First-principles data

With HSE06, we obtain for Si_C near the interface of SiO2 with the polar (0001) and (000-1) faces of 4H-SiC (depth 0.4 Å in 4H-SiC from interface 2, C-face (000-1) 4H-SiC/SiO2, 4-fold Si-coordinated site) (remark: one site in one model; one charge is only metastable; includes a wider rearrangement of the stack; not converged with the cell's size; this method missed its lab check; includes rebonding) a 1D configuration coordinate offset ΔQ, charge states 0/-2 of 11.4 amu^½ Å. With rev-vdW-DF2//r2SCAN+rVV10, we obtain for the etch step *Hf + *OH + HF(g) + NH3(g) → *Hf-F + H2O(g) + NH3(g) (HF turning OH into H2O, with NH3 as the proton's relay) on aminated monoclinic HfO2(001), with 3.8 bridging NH2 and 3.8 bridging OH per nm² (cell area 1.06 nm²) (remark: not checked against measurements; the barrier may be largely the molecule's release from another site; the surface is metastable, as it has a lower form) an activation barrier relative to the adsorbed state of 0.48 eV and a transition-state energy vs. reactants at infinite separation of -1.12 eV. With PBE0-D3(BJ)//ωB97X-D3(BJ), we obtain for CHFClI → CHFCl + I (gas phase) (remark: not checked against measurements) a bond dissociation energy (BDE) at 0 K of 2.01 eV. Calculations on gaseous WF3Cl2⁺ (cation of: dichlorotrifluorotungsten) with ωB97M-V//ωB97X-D3(BJ) yield a ground-state spin multiplicity (2S + 1) of 1. Calculations on a vacancy on O's site in beta-Ga2O3 (space group C2/m) (fourfold O site, neutral, 1e20 defects/cm³) with r2SCAN + T-matrix and Boltzmann transport (remark: this method missed its lab check; a lower structure may have been missed; this charge state may not be the stable one) yield a mean phonon-defect scattering rate τ⁻¹ at a frequency of 1.5 THz of 5.8 ns⁻¹, a mean phonon-defect scattering rate τ⁻¹ at a frequency of 2 THz of 60 ns⁻¹, a mean phonon-defect scattering rate τ⁻¹ at a frequency of 3 THz of 99 ns⁻¹, a mean phonon-defect scattering rate τ⁻¹ at a frequency of 4 THz of 67 ns⁻¹ and a mean phonon-defect scattering rate τ⁻¹ at a frequency of 6 THz of 50 ns⁻¹. Calculations on gas-phase cleavage of the parent ion InClBr⁺ into the fragment ion InBr⁺ and atomic Cl with ωB97M-V//ωB97X-D3(BJ) (remark: not checked against measurements) yield an E_diss at 0 K of 3.21 eV. Calculations on Bi_Zr in ferroelectric orthorhombic zirconia with G₀W₀@r2SCAN + r2SCAN relaxation energies (remark: spin-orbit coupling matters here, and is left out; the host's gap may be too narrow; not converged with the cell's size; not checked against measurements) yield a transition level (+/-) above E_v of 1.86 eV. With r2SCAN+rVV10, we obtain for B4 Ga0.75Sc0.25N with 4.17% cation deficiency and 4.17% nitrogen deficiency in the form of charge-compensating vacancies (σ = 0, single SQS configuration, Ga34Sc12N46) an effective coordination number of Ga of 3.9, a mean bond distance of Ga to its bonded neighbours of 1.946 Å, an effective coordination number of Sc of 3.9, a mean bond distance of Sc to its bonded neighbours of 2.094 Å, an effective coordination number of N of 3.8 and a mean bond distance of N to its bonded neighbours of 1.973 Å. With r2SCAN, we obtain for Y_Li in ferroelectric lithium niobate (space group R3c, #161) a shortest Y–O bond length, q = +2 of 2.16 Å and an yttrium displacement from the lattice site in the +2 charge state of 0.33 Å. Calculations on Cd_Co in fluorite-type cobalt disilicide with r2SCAN (remark: not checked against measurements) yield an isotropic elastic dipole (positive for lattice expansion) of 19.7 eV. With r2SCAN with HSE06 band edges, we obtain for As on O's site in tetragonal BaTiO3 (space group P4mm) (on the 1b site with 2 Ti neighbours at a mean 2.05 Å) (remark: the perfect host is probably unstable at 0 K; a charge may not be stable; the host's gap is unsure; this method missed its lab check) a donor level (+/0) above E_v of 2.33 eV, a donor level (+/0) below E_c of 0.98 eV, an acceptor level (0/-) above E_v of 2.36 eV and an acceptor level (0/-) below E_c of 0.95 eV. Calculations on an O atom (bonded to 1 In, 2 Ga and 1 Zn; 3.98 Å from the defect) at interstitial H (charge +1; as a hydroxyl; nearest metals Zn at 2.6 Å, In at 2.6 Å, In at 2.8 Å, Zn at 2.8 Å and Ga at 3.0 Å) in amorphous mixed oxide of indium, gallium and zinc in the atomic proportions 1:1:2 with LAK on r2SCAN geometries (remark: such values missed their lab check; a learned potential made the glass) yield a NQCC C_Q for ¹⁷O of -3.57 MHz. With optB88-vdW//rev-vdW-DF2, we obtain for the surface reaction HI_ads + Cl_ads → HCl_ads + I_ads on W(110) (remark: not checked against measurements) a ΔE_r (each adsorbed species calculated separately) of -0.05 eV. Calculations on MgAlSi (space group Pnma) with TASK (remark: not checked against measurements) yield a ballistic conductance per unit area across the (001) plane of 0.540 ×10¹⁵ S/m², a ballistic conductance per unit area across the (100) plane of 0.240 ×10¹⁵ S/m², a ballistic conductance per unit area across the (010) plane of 0.632 ×10¹⁵ S/m², a ballistic conductance per unit area across the (110) plane of 0.551 ×10¹⁵ S/m², a ballistic conductance per unit area across the (101) plane of 0.381 ×10¹⁵ S/m² and a ballistic conductance per unit area across the (011) plane of 0.591 ×10¹⁵ S/m². With r2SCAN, we obtain for Cl_N in anosovite-type tantalum(V) nitride (occupying 8f with 3 Ta neighbours at an average 2.01 Å) a shortest Cl–Ta bond length, q = +2 of 2.45 Å and a chlorine displacement from the lattice site in the +2 charge state of 0.91 Å. With r2SCAN ΔSCF on r2SCAN+rVV10 geometries, we obtain for a Cl atom (bonded to Ru of the surface) of reacted SOCl2 (split into OS (on Ru) and 2 × Cl (on Ru)) on Ru(0001) surface with a 1/4 ML p(2×2) oxygen adlayer in hcp hollow sites (0.99 nm⁻² coverage) (remark: other products may be lower) a BE(Cl 2p3/2) relative to the Fermi edge with single-line experimental calibration of 196.98 eV. With binary-encounter-Bethe (BEB) theory on Hartree-Fock orbitals with an ωB97M-V threshold, we obtain for gaseous SeCl(SMe) (name: chloro(methanethiolato)selenium) (remark: not checked against measurements) a k_ion (Maxwellian electrons, k_BT = 2 eV) of 4.9e-16 m³/s, a k_ion (Maxwellian electrons, k_BT = 3 eV) of 3.6e-15 m³/s, a k_ion (Maxwellian electrons, k_BT = 5 eV) of 2.1e-14 m³/s and a k_ion (Maxwellian electrons, k_BT = 10 eV) of 1e-13 m³/s. With r2SCAN, we obtain for an unsupported 1.17-nm-thick nanosheet with (001) faces, made of molybdenum disilicide (MoSi2) (space group I4/mmm, #139) (9-atomic-layer slab, Si-terminated on both sides, unrelaxed spacing of 1.29 Å to the subsurface Mo layer, ordered O adlayer of 9.7 atoms/nm² on the top surface) (remark: not checked against measurements; partly reconstructed from the ideal cut) an E_ads per O atom (vs. ½ O2, negative = exothermic, ZPE excluded) of -3.11 eV. With RPBE, we obtain for interstitial O at the Al3Sc(111)/Ru(0001) coincidence interface (Γ = 1/0.87 atoms/nm², 3:13 interface supercell, twisted by 16.1°, Ru lattice strained 2.7% and 2.7%) (remark: not checked against measurements; an idealized interface, with no sites tried inside the Ru) a lowest segregation energy relative to an interstitial site in bulk Al3Sc (negative = favored) of -0.46 eV. With B3LYP-D4/C-PCM, we obtain for the second transition state in the aqueous cleavage of the Si-H bond of Si-H on the dimer of a nine-atom cage cut from Si(100) and capped with H (a cluster model of silicon) by water (3 further explicit waters, in pure water, associative path; at this point: Si-H breaks and 2 H transfers) an internuclear distance of the scissile Si–H bond to the leaving group of 1.743 Å and an imaginary frequency (absolute value) of 679 cm-1. Calculations on the gas-phase reaction TaF4(OtBu) → TaF4 + OtBu with PBE0-D3(BJ) yield a Ta-O bond distance to the departing ligand in the reactant complex of 1.819 Å, a total bond order to the leaving ligand (Wiberg-Mayer analysis) of 1.18, a relaxed bond stiffness (inverse compliance) of the bond being cleaved of 495 N/m, a Bader charge of the leaving ligand in the reactant of -0.47 e and an electronic dissociation energy to unrelaxed fragments of 528 kJ/mol. Calculations on the reaction CH3* + H* → CH4(g) (recombinative desorption) at two neighbouring top atoms (Ga-CH3 and Ga-H) on otherwise hydrogen-passivated GaN(0001) with an in-plane strain of +1.5% (θ_H = 0.75 ML, cell area 1.08 nm²) with r2SCAN+rVV10 yield a zero-point correction to the activation barrier of -0.08 eV and a ZPE correction to the reaction energy, with separated products as the final state of 0.01 eV. Calculations on the reaction O-H* + MoO2Br2 → O-MoO2Br* + HBr at a full inhibitor layer of acetylacetone (enol) (bound by Hacac + OH* → C5H7O2* + H2O; 3.6 per nm²), less one molecule per cell, on amorphous Al2O3 surface bearing 7.2 OH groups per nm² (supercell area of 1.11 nm²) with r2SCAN+rVV10 (remark: an unconfirmed saddle; one patch of a glass that a learned potential made; the slab has a lower form) yield a Bader charge on the reacting O atom in the transition state of -1.25 e, a Bader charge on the reacting H atom in the transition state of 0.55 e, a Bader charge on the reacting Mo atom in the transition state of 2.50 e and a Bader charge on the reacting Br atom in the transition state of -0.65 e. With DLPNO-CCSD(T)/CBS//B3LYP-D4 plus ωB97M-V/SMD solvation, we obtain for H3PO4-assisted hydrolysis of the Si–O bond in the SiO2 cluster model SiF3-OSiH3 in aqueous solution (3 additional explicit H₂O, etchant at 1 mol L⁻¹, associative reaction path) (remark: this method missed its lab check; the change with temperature is unreliable) a log10 of the pseudo-first-order Eyring rate constant per bond in s⁻¹ at 80 °C and 1 mol/L etchant of 2.6 and a log10 of the pseudo-first-order Eyring rate constant per bond in s⁻¹ at 160 °C and 1 mol/L etchant of 2.6. With r2SCAN + T-matrix and Boltzmann transport, we obtain for Y_Si in 4H-silicon carbide (4H, Si(k) site, q = -1, free-carrier scattering neglected, directionally averaged) (remark: this method missed its lab check on dopants that give free carriers; the defect's scattering is probably a little low) a 300 K lattice thermal conductivity at a defect density of 1E17 cm-3 of 423 W/(m K), a phonon heat conductivity for 1 × 10¹⁸ defects per cubic centimetre at 300 K of 391 W/(m K), a lattice thermal conductivity κ_l (300 K, 1e19 defects/cm³) of 303 W/(m K) and a κ_L at 300 K with 1 × 10²⁰ defects/cm³ of 158 W/(m K). Calculations on Mn_i in zinc-blende SiGe (ordered-alloy cell, N↑ − N↓ equivalent to 5 μB with defect charge +2 and 4 μB with defect charge +1) with DD-r2SCAN yield a double donor level (2+/+) above E_v of 0.28 eV and a double donor level (2+/+) below E_c of 0.82 eV. With PBEsol on r2SCAN geometries, we obtain for sp²-bonded amorphous BN with a single In interstitial (charge state +1, E_F at midgap, averaged over the lowest-energy site of each cell) (remark: not checked against measurements; the glass is a bond-switching model; the glass settled further in some cells) an insertion energy relative to bulk In of 0.28 eV and an E_sol (ref. free In atom) of -2.44 eV. With LC-ωPBE-D3(BJ)/SMD//B3LYP-D4 with no outer waters, we obtain for the aqueous equilibrium [Hf(OH)2(H2O)6]²⁺ + NH3 ⇌ [Hf(NH3)(OH)2(H2O)5]²⁺ + H2O (remark: not checked against measurements, and ωB97M-V/SMD's mean absolute error on binding constants is 8.1 log units) a log_10 K (25 °C) of 3.7. With rev-vdW-DF2, we obtain for adsorbed NH2 on bare Ta(110) (adsorbed as the whole molecule, 0.81 per square nanometre) (remark: the same calculation in r2SCAN+rVV10 missed its lab check) a binding energy to the surface (negative if bound) of -3.97 eV. With transition-state theory on RPBE, we obtain for a single Mo adatom on C-covered Rh(111) (θ_C = 0.25 ML) (remark: not checked against measurements; the added element's arrangement is assumed; the prefactor is assumed, and may be tenfold off) a Γ_hop per path in the easiest direction at 25 °C of 2.2e-13 s⁻¹, a Γ_hop per path in the easiest direction at 100 °C of 3.6e-08 s⁻¹, a Γ_hop per path in the easiest direction at 250 °C of 0.034 s⁻¹ and a Γ_hop per path in the easiest direction at 400 °C of 74 s⁻¹. With rev-vdW-DF2, we obtain for an adlayer of atomic Br on Mo(111) (1.2 nm² cell) (remark: the surface itself rearranges) a work function for an areal density of 12.5 adsorbates per nm² of 5.97 eV and an average QTAIM (Bader) charge per adsorbate at 12.5 nm⁻² of -0.40 e. With B2GP-PLYP-D3(BJ)//ωB97X-D3(BJ), we obtain for the gas-phase ion-pair formation e⁻ + ZnMe2(NCMe) → ZnMe(NCMe)⁺ + CH3⁻ + e⁻ (NCMe: acetonitrile) (remark: not checked against measurements) a thermochemical onset at 0 K of 7.88 eV.